Calculated properties

Q: What does DFT (r2SCAN) give for orthorhombic NbTa (Cmmm) (in the unit cell of NbMo)?
A: The average nearest-neighbor distance ⟨dNN⟩ is 2.766 angstrom and the average distance from the Ta site to its 8 nearest neighbors is 2.787 angstrom.

Task: estimate the mBEEF result for SrMg2Bi2O8 (R-3).
Answer: effective mass of electrons 0.38 m0